Calculated properties

Sc2In2AlN5 [Imm2, #44], V_Sc^{×} (site 2 of 2), 30-atom simulation cell, with respect to the elemental phases / PET-OMat-S (machine-learned potential) / defect formation energy: 8.4 eV
Ta2Se3S [P3m1], neutral Ta vacancy (next to 6 Se), 24-atom cell, from the pure elements / PET-OMAD-S (machine-learned potential) (remark: doubtful: it includes the strain energy of another functional's geometry) / defect formation energy: 3.5 eV
ordered Ge0.5Si0.5O2 [Cmmm, #65], V_Ge^{×}, 24-atom simulation cell, with respect to the elemental phases / vdW-DF-cx (remark: doubtful: it includes the strain energy of another functional's geometry) / defect formation energy: 10.1 eV
MgCdSSe [P3m1, #156], S_Se^{×}, 36-atom simulation cell, with respect to the elemental phases / r²SCAN+D3(BJ)-ATM / defect formation energy: -0.3 eV